SrCoN (P42/mmc) was studied in r²SCAN, where its magnitude of C_Q(Co) equals 31.9 MHz, its highest zero-field quadrupole resonance frequency of the Co nuclei equals 6.72 MHz, its zz component of the N electric-field-gradient tensor in its principal axis system equals -1.66 ×10²¹ V/m², its electric field gradient asymmetry η at the nitrogen nucleus equals 0.88, its magnitude of C_Q(N) equals 0.819 MHz and its highest zero-field quadrupole resonance frequency of the N nuclei equals 0.794 MHz.
Within r²SCAN, Cu2Sn3 (P63/mmc) is found to have an unscreened intraband plasma energy of 6.87 eV, a minimum Drude plasma frequency over polarization directions of 6.75 eV, a lowest-energy plasmon of 13.84 eV, a localised surface plasmon Q factor (−ε_1/ε_2) for 633 nm light of 1.3, a solar-weighted absorptance of an optically thick sample of 20 % and a T_lum (film thickness 10 nm) of 18 %.
Within r²SCAN, Ag4Sr3Ge4 (Immm, orthorhombic) is found to have a reflectance at a wavelength of 450 nm of 38 %, a reflectance at a wavelength of 550 nm of 40 %, a reflectance at a wavelength of 633 nm of 40 % and a reflectance at a wavelength of 650 nm of 40 %.
Within r²SCAN, NiMoTi2 (P4/mmm, tetragonal) is found to have an unscreened plasma frequency of 4.94 eV, a v_F,rms of 4.64 ×10⁵ m/s, a λ × ρ_0 of 9.84 ×10⁻¹⁶ Ω m², a lowest free-carrier plasma energy of 4.33 eV, an ω_p,max of 5.97 eV and a figure of merit ρλ along the optimal transport axis of 7.19 ×10⁻¹⁶ Ω m².
Within r²SCAN, CuEr2KSe4 (Cmcm, orthorhombic) is found to have an effective electron mass in the a direction of 0.27 m_e, a conduction-band effective mass along b of 1.1 m_e and a conduction-band effective mass along c of 2.8 m_e.
Within r²SCAN, HgMgNaSb (F-43m, cubic) is found to have an energy above the hull (EAH) of 127 meV atom⁻¹, a cohesive energy E_c of 1.82 eV per atom, a volumetric mass density of 6.40 g/cm3 and an E_form (SOC) of -0.374 eV per atom.
Within r2SCAN+U, Hg2Co2SF6 (Fd-3m) is found to have an energy above the hull (EAH) of 0.0 meV atom⁻¹, a volumetric mass density of 6.98 g/cm3 and an E_form (SOC) of -1.829 eV per atom.
Within r²SCAN, TiZrSc3 (Amm2, orthorhombic) is found to have a N_3d(E_F) of Sc in states/(eV·Sc atom) of 0.71, a N_4d(E_F) of Zr in states/(eV·Zr atom) of 0.73 and a N_3d(E_F) of Ti in states/(eV·Ti atom) of 0.75.
InScO3 (Pnma, orthorhombic) was studied in HSE, where its calculated energy band gap equals 4.45 eV.
MoYGe3 (P6_3/mmc, hexagonal) was studied in r²SCAN, where its optical dielectric constant (real part, 633 nm) equals 15 and its Im(ε) at 633 nm equals 18.
Within r²SCAN, TiLuGe (P4/nmm, tetragonal) is found to have a magnitude of C_Q(Ti) of 1.64 MHz, a highest zero-field quadrupole resonance frequency of the Ti nuclei of 0.351 MHz, a zz component of the Ge electric-field-gradient tensor in its principal axis system of 1.11 ×10²¹ V/m², an electric field gradient asymmetry η at the germanium nucleus of 0.00, a magnitude of C_Q(Ge) of 5.24 MHz and a highest zero-field quadrupole resonance frequency of the Ge nuclei of 0.873 MHz.
Within r²SCAN, Pd2MnSc (P4/mmm, tetragonal) is found to have a calculated energy band gap of 0.00 eV.